DFT results

CoNi2Se4 (C2/m) (+0.5% biaxial strain in the (010) plane) was studied in TM, where its density of states within about 0.2 eV of the Fermi level equals 0.610 states/eV per atom.
Within r2SCAN meta-GGA, Cs4InCuAs2 (C2/m) is found to have a density of states within about 0.2 eV of the Fermi level of 0.792 states/eV per atom.
Within optB88-vdW, PtNp (Cmcm, no. 63) (biaxial ε∥ = +2%, (001) plane) is found to have a density of states within about 0.2 eV of the Fermi level of 3.485 states/eV per atom, a mean Fermi velocity of 1.128 10⁵ m/s, a spin polarisation near the Fermi level of 82.02 % and a largest spin moment on one atom of 3.674 μB.
Within MS0, NbVCl6 (Fm-3m) is found to have a density of states within about 0.2 eV of the Fermi level of 0.564 states/eV per atom, a spin polarisation near the Fermi level of -99.80 % and a largest spin moment on one atom of 2.556 μB.
Within HSE06 hybrid DFT, CuFe₄Ta₅ (P4/mmm, no. 123) (in the Hf₅Fe₄Cu lattice) is found to have a density of states within about 0.2 eV of the Fermi level of 0.544 states/eV per atom, a spin polarisation near the Fermi level of 13.61 % and a largest spin moment on one atom of 2.711 μB.
Within DFT (PBEsol), Al₂Sn₆PN (C2/m, no. 12) is found to have a density of states within about 0.2 eV of the Fermi level of 0.431 states/eV per atom.
Within rMS-RPBEl, Mg₃Tm (Pm3̄m, no. 221) (remark: doubtful: the run may have ended in a false, metastable or unconverged electronic or spin state) is found to have a density of states within about 0.2 eV of the Fermi level of 4.979 states/eV per atom, a mean Fermi velocity of 0.904 10⁵ m/s, a spin polarisation near the Fermi level of -85.73 % and a largest spin moment on one atom of 1.253 μB.
Ag (Im3̄m, no. 229) ([001] axis strained by +3.6%, remaining dimensions unchanged) was studied in DFT (PBEsol), where its density of states within about 0.2 eV of the Fermi level equals 0.284 states/eV per atom, its mean Fermi velocity equals 13.67 10⁵ m/s, its energy relative to the unstrained cell equals 3.939 meV/atom and its uniaxial stress, positive in tension equals 2.804 GPa.
Al₃Pt₂ (P3̄m1, no. 164) (+1.2% strain applied along the [0001] axis) was studied in SCAN, where its density of states within about 0.2 eV of the Fermi level equals 0.164 states/eV per atom.
Within DFT-LDA, Nb2Cr3Mo (R-3m) is found to have a density of states within about 0.2 eV of the Fermi level of 1.250 states/eV per atom.
Within DFT (PBEsol), Al₃Ni₄ (I4/mmm, no. 139) is found to have a density of states within about 0.2 eV of the Fermi level of 0.617 states/eV per atom.
NiLaO₃ (R3̄c, no. 167) (biaxial ε∥ = -1.5%, (0001) plane) was studied in r2SCAN meta-GGA, where its density of states within about 0.2 eV of the Fermi level equals 0.278 states/eV per atom, its energy relative to the unstrained cell equals 5.185 meV/atom and its mean in-plane stress, positive in tension equals -5.090 GPa.
Within DFT (PBEsol), InAu₃Ni (I4mm, no. 107) (+2% (100) biaxial strain, out-of-plane dimension fixed) is found to have a density of states within about 0.2 eV of the Fermi level of 0.564 states/eV per atom, an energy relative to the unstrained cell of 10.62 meV/atom and a mean in-plane stress, positive in tension of 4.960 GPa.
Bi₂Ga₅AsSb₂ (I4̄m2, no. 119) was studied in revTPSS, where its density of states within about 0.2 eV of the Fermi level equals 0.038 states/eV per atom.
Hf3TiFe2 (Amm2) was studied in rVV10, where its density of states within about 0.2 eV of the Fermi level equals 1.105 states/eV per atom, its spin polarisation near the Fermi level equals -8.19 % and its largest spin moment on one atom equals 0.430 μB.
TaNb₂SiGe₅ (C2, no. 5) was studied in OFR2, where its density of states within about 0.2 eV of the Fermi level equals 0.374 states/eV per atom.